Calculated properties

r²SCAN+rVV10 predicts that amorphous Al0.42Zn0.28Si0.24P0.06O1.54 (remark: a learned potential made the glass) has a mass density of 3.422 g/cm3, a Young modulus of 99.310 GPa, an avg. CN of cations of 4.295, a bond length averaged over all bonds of 1.800 Å and a formation energy E_f of -2.712 eV per atom.

r²SCAN+rVV10 predicts that amorphous Zr73Hf27 oxynitride with 49% N (remark: a learned potential made the glass) has a mass density of 6.732 g/cm3, a Young modulus of 145.068 GPa, an avg. CN of cations of 5.948, a bond length averaged over all bonds of 2.151 Å and a formation energy E_f of -2.660 eV per atom.